Simulation summary

| Formula | Space group | Method | Result |
|---|---|---|---|
| trigonal SrSbTeO₆ | P3̄1c | r2SCAN | electron effective mass m* 1.20 m0 |
| orthorhombic MnFe₆B₂ | Immm | r2SCAN | mean atomic volume 10.4 Å3/atom |
| tetragonal Sr₂Au₃Ga₄Sn | P4̄m2 | r2SCAN | imaginary part of the interband dielectric function at 3 eV 12; imaginary part of the interband dielectric function at 5 eV 5.0 |
| tetragonal ScSnTaO₆ | P4₂nm | r2SCAN | per-atom electron population of the occupied Sc(3d) states 1.1; centre of gravity of the occupied Sc 3d states with respect to the top of the valence band -2.94 eV; per-atom electron population of the occupied Sn(5s) states 0.6; centre of gravity of the occupied Sn 5s states with respect to the top of the valence band -6.74 eV; per-atom electron population of the occupied Sn(5p) states 0.8; centre of gravity of the occupied Sn 5p states with respect to the top of the valence band -4.29 eV |